Compound, Case, Functional, Remark, net number of Co atoms deposited per unit area per cycle at 100 °C [atoms/nm²], net number of Si atoms deposited per unit area per cycle at 100 °C [atoms/nm²]
CoH(PF₃)₄/Si₂H₆ thermal ALD of CoSi₂ (CoH(PF₃)₄ dosed first) on Co/Si-terminated CoSi₂(110), "doses: 10 Pa for 2 s then 100 Pa for 10 s, with 5 s purges", a mean-field microkinetic model on rev-vdW-DF2 (worse than guessing on published processes), "this model missed its lab check; growth from the precursor alone may be false; some by-products' volatility is assumed; no growth of CoSi2; that may be false, as this functional puts deposition too far uphill; not yet steady", 0.0072, 0.015